DFT results

the gas-phase protolysis ReF6 + HN(CH3)2 → Re(N(CH3)2)F5 + HF / PBE0-D3(BJ)//ωB97X-D3(BJ) (remark: the same calculation in ωB97M-V missed its lab check on activation energies; strong spin-orbit coupling is left out) / activation enthalpy at 298 K (from separated reactants, doublet path): 26.9 kJ/mol
Cu₂O(111) (clean surface), C atom (in C2H5; bonded to 2 H and C, and to O of the surface) of reacted GaEt3 (split into C4H10Ga (on O) and C2H5CuO (with CuO from the slab, with no bond to the surface)), at a coverage of 0.81/nm² / r²SCAN ΔSCF on r²SCAN+rVV10 geometries (remark: its lab check passed, but had no case like this; another termination may be more stable; the surface is metastable, as it has a lower form; includes a rearrangement of the slab; other products may be lower) / core-level C 1s binding energy (from the vacuum level of the adsorbate-free surface, calibrated to one measured line): 290.99 eV
amorphous Ga-Zn oxide (Ga:Zn = 1:2), O atom (neighbours Ga at 1.92 Å (which has 5 O), Zn at 1.93 Å (4 O), Zn at 1.94 Å (4 O)), defect-free, quenched sample 2, 1 eV broadening, energy scale calibrated to ZnO's measured peak / r²SCAN with half a core hole (remark: such values missed their lab check; a learned potential made the glass) / onset of the O K-edge absorption (where the cross-section reaches 0.25 Mb): 531.66 eV / centroid of the O K-edge absorption (over 528 to 548 eV): 538.94 eV / peak energy of the O K-edge absorption (1st of 3 peaks): 534.0 eV / peak energy of the O K-edge absorption (2nd of 3 peaks): 537.5 eV / peak energy of the O K-edge absorption (3rd of 3 peaks): 545.6 eV
Ge(110) whose top-layer Ge atoms each carry one F, etch step (*Ge)GeF3 + Br2(g) → *GeBr + GeBrF3(g) (Br2 breaking the last Ge-Ge back bond; once the site has reacted with 2 F2), surface area of 1.36 nm² per cell / r²SCAN+rVV10 / zero-point correction to the reaction energy (from the separated reactants to the separated products): 0.01 eV
sapphire (aluminum oxide), Re_Al defect, charge +2, spin 1, about C1 symmetry, nucleus: O with 1 Re at 1.88 Å and 3 Al at 1.89 to 2.12 Å, 1.88 Å from the atom with the most spin / DD-PBE0 on HSE06 geometries / isotropic ¹⁷O hyperfine coupling a: -0.92 MHz / axial ¹⁷O hyperfine coupling b (A∥ = a + 2b): -6.12 MHz / quadrupole coupling eQVzz/h of ¹⁷O: -2.42 MHz / net spin on the atom (in its Voronoi cell): 0.077 electrons
Si-Cl bond cleavage in Si(SiH₃)₃-Cl (cluster model of halogen-etched Si) by aqueous HF₂⁻, 6 additional explicit water molecules, 1 M etchant, associative mechanism / PBE0-D3(BJ)/SMD//B3LYP-D4 (remark: this method missed its lab check) / Gibbs energy of the reactant complex relative to the separated reactants (25 °C): 27.3 kJ/mol / Gibbs energy of the intermediate relative to the separated reactants (adduct, 25 °C): 4.1 kJ/mol / Gibbs energy of the product complex relative to the separated reactants (25 °C): -14.0 kJ/mol
zincblende gallium(III) arsenide, O_As–Hᵢ pair, charge +2, Cs symmetry, atom: the defect's H, with 1 O as neighbours / r2SCAN / single-atom (Einstein) wavenumber (stiffest axis, with all other atoms held): 3496 cm-1 / single-atom (Einstein) wavenumber (middle axis, with all other atoms held): 970 cm-1 / single-atom (Einstein) wavenumber (softest axis, with all other atoms held): 481 cm-1
surface reaction N₂O_ads → NO_ads + N_ads on Mo(110) with 1.8 × 10¹⁴ cm⁻² of preadsorbed CH₂CHCHCH₂, in-plane cell area 1.12 nm² / harmonic transition-state theory on rev-vdW-DF2 (remark: this method missed its lab check on clean surfaces' barriers; the layer rearranges into a higher form than its reference, and a lower one may exist; an adsorbed state may be short-lived; it may split as it lands; the layer has a lower arrangement that the search missed) / log10 of the forward rate constant in s⁻¹ (200 °C): 8.6 / log10 of the forward rate constant in s⁻¹ (300 °C): 9.4 / log10 of the forward rate constant in s⁻¹ (400 °C): 9.9
tetragonal rutile stannic oxide, Rh_Sn defect, charge-state-specific ground-state geometry / HSE06 (remark: not checked against measurements) / transition level above valence band (0/-1): 2.21 eV / pressure coefficient of the transition level's height above the valence band (0/-1): 19 meV/GPa / pressure coefficient of the transition level's depth below the conduction band (0/-1): 36 meV/GPa
free-standing (111) slab of polar orthorhombic (Pca21) ZrO₂ with 6 cation layers, polar axis c, with 1 × (OH⁻ added on the positive face and H⁺ added on the negative face), doped with 1 Ti for Zr per 46 Å² cell, dopants in the outermost cation layer at the polarization's negative face / r²SCAN on r²SCAN+rVV10 geometries (remark: not checked against measurements; sensitive to the arrangement of H) / change on doping in the vacuum-level step (polarization's positive face minus polarization's negative face): -0.12 eV
amorphous In-Ga-Zn-O (In:Ga:Zn = 10:1:1), metal with a share of the trapped electrons at interstitial H (charge -1; with two electrons trapped on metals) / HSE06 ΔSCF on r²SCAN geometries (remark: not checked against measurements; a learned potential made the glass; without the cell's charged background, about 0.2 eV higher per unit of positive charge; most sites may ionize in a larger cell; some sites aren't minima in HSE06; most sites include a lasting rearrangement of the glass; most sites are probably less stable than at charge +1) / core-level In 3d binding-energy shift (relative to its element's mean in the defect-free film, mean over 43 sites where that is In): -0.38 eV / core-level In 3d binding-energy shift (relative to its element's mean in the defect-free film, lowest of 43 sites where that is In): -1.05 eV / core-level In 3d binding-energy shift (relative to its element's mean in the defect-free film, highest of 43 sites where that is In): -0.03 eV / core-level In 3d binding-energy shift (relative to its element's mean in the defect-free film, mean over the 9 sites where it's bonded to 3 O): -0.47 eV / core-level In 3d binding-energy shift (relative to its element's mean in the defect-free film, mean over the 27 sites where it's bonded to 4 O): -0.33 eV / core-level In 3d binding-energy shift (relative to its element's mean in the defect-free film, mean over the 7 sites where it's bonded to 5 O): -0.47 eV
Ga-substituted m-phase ZrO₂ (P21/c) with a Ga cation fraction of 12.5% and a compensating O-vacancy fraction of 3.12%, εxx = εyy = 0% referred to the polar phase's (001) plane, this phase's own lowest-energy orientation, one SQS realization, Zr₂₈Ga₄O₆₂ / r²SCAN+rVV10 (remark: not checked against measurements; the polar phase is strongly distorted) / energy relative to the polar Pca21 film: -9.2 meV per formula unit
amorphous form of In₂O₃, O atom (bonded to 3 In; to 4 In without the defect; 3.94 Å from the defect) at an O vacancy (charge 0; the missing O was bonded to 4 In; nearest metals In at 1.9 Å, In at 2.1 Å, In at 2.3 Å, In at 2.8 Å and In at 3.9 Å) / HSE06 on r²SCAN geometries (remark: such values missed their lab check; a learned potential made the glass; the structure isn't a minimum in HSE06; it may ionize in a larger cell) / quadrupole coupling C_Q of ¹⁷O: -4.69 MHz
amorphous GaZnO_x (Ga/Zn = 1/1), Zn atom (bonded to 3 O; to 4 O without the defect; 2.49 Å from the defect) at interstitial H (charge -1; as a hydroxyl; nearest metals Zn at 2.3 Å, Zn at 2.5 Å, Zn at 2.6 Å, Zn at 2.6 Å and Ga at 2.8 Å) / r2SCAN (remark: such values missed their lab check; a learned potential made the glass; metals trap two of the electrons) / quadrupole coupling C_Q of ⁶⁷Zn: -24.0 MHz / field-gradient asymmetry η: 0.66
interstitial oxygen near the interface between amorphous HfO₂ and the underlying amorphous InGa₃Zn₂O₈, 2.5 Å into the amorphous HfO2 from interface 1, bonded to 2 Hf + 1 O at charge +2, bonded to 3 Hf + 1 Zn at charge -2, Fermi level at the VBM of amorphous InGa3Zn2O8, against O2 molecules / HISS (remark: one site in one model; the defect moves or rebonds away from this site; not checked against measurements) / formation energy (charge +1): -0.60 eV / formation energy (charge 0): 0.88 eV / formation energy (charge -1): 4.35 eV
an O vacancy near the interface of Al2O3 on Si(001), 6.7 Å into the amorphous Al2O3 from interface 2, the lower (001) face of Si against Al2O3, at a site bonded to 3 Al / HSE06 (remark: one site in one model) / net spin moment (charge state +2): 0.00 μB / shortest distance across the vacancy, Al-Al (charge state +2): 2.90 Å